First-principles data

Q: What does PBE+D3(BJ) give for Cr substituting for Mo (site 1 of 3) in WMo3S5Se3 in Cm (1 in 6) (remark: doubtful)?
A: The length of lattice vector a is 25.25 Å, the lattice parameter b is 3.186 Å, the c lattice constant is 5.513 Å, the average distance from the dopant site to its 6 nearest neighbors is 2.383 Å and the change in average atomic volume is -0.976 %.

Task: estimate the GGA-PBEsol result for the (100) surface of Cu3In2AlO6 in C2/m (5.1 Å film).
Answer: surface energy γ 1.34 J/m^2

Q: What does PET-MAD-S 1.6 (machine-learned potential) give for Rb2SnI6 in Fm-3m?
A: The maximum zone-centre phonon frequency ω_max of the modelled cell is 159.6 1/cm.

Task: estimate the HSE result for a sheet of Bi4SeTe5 in P2/m (2 layers).
Answer: IP 5.30 eV

Q: What does optB86b-vdW give for CdPbTe2 (11-20) in No. 166 (6.6 Å film) (remark: doubtful: it includes the strain energy of another functional's geometry)?
A: The surface energy γ is 0.53 J/m^2.

Task: estimate the GGA-PBE result for AlIn2PSb2 (11-20) in No. 156 (8.7 Å film).
Answer: IP 4.84 eV

Q: What does DFT-LDA give for Au4Ti (110) in No. 87 (9.1 Å film)?
A: The near-Fermi-level density of states (DOS, window half-width ≈ 0.2 eV) is 0.766 states/eV per atom.

Task: estimate the rVV10+SOC result for a 2D form of PtTiSe2Te2 in No. 156 (2 layers) (remark: doubtful).
Answer: work function 5.06 eV

Task: estimate the GGA-PBEsol result for a (110) film of ScTaGaAl (about 7 Å thick (on the ordered crystal's own axes)).
Answer: length of lattice vector a 4.960 Å, lattice parameter b 5.845 Å, mean nearest-neighbour (NN) spacing 2.720 Å and thickness t measured between outermost atomic centres 5.145 Å

Q: What does vdW-DF-C09 give for the (110) surface of HfZrO4 in I41/a (7.1 Å film) (remark: doubtful: it includes the strain energy of another functional's geometry)?
A: The surface energy γ is 1.49 J/m^2.

Task: estimate the r2SCAN+rVV10 result for a 2D form of 1T-tin(IV) selenide in No. 164 (1 layer).
Answer: CBM depth below vacuum 5.28 eV
As measured, SnSe2 (P-3m1) has an electron affinity of 5.18 eV (n-type).

Q: What does PBE+D3(BJ) give for a 2D form of SnGeSb4Te8 in No. 8 (2 layers)?
A: The cleaving energy is 0.51 J/m^2.

Task: estimate the GGA-PBEsol result for the (0001) surface of rhombohedral Sb in R-3m (14.7 Å film).
Answer: work function 4.33 eV
As measured, Sb (rhombohedral, R-3m) has a work function of 4.6 eV.

Q: What does PBE+rVV10L give for In2YN3 (010) in No. 71 (4.8 Å film)?
A: The CBM depth below vacuum is 3.59 eV.

Q: What does r²SCAN give for SnCSi22 in No. 1?
A: The atomic volume is 19.5 Å3/atom.

Q: What does AM05 give for ZnNi3Fe2 in No. 123?
A: The near-Fermi-level density of states (DOS, window half-width ≈ 0.4 eV) is 0.712 states/eV per atom, the spin polarisation of the electronic states near the Fermi level is -31.91 % and the maximum local spin moment is 2.627 Bohr magnetons.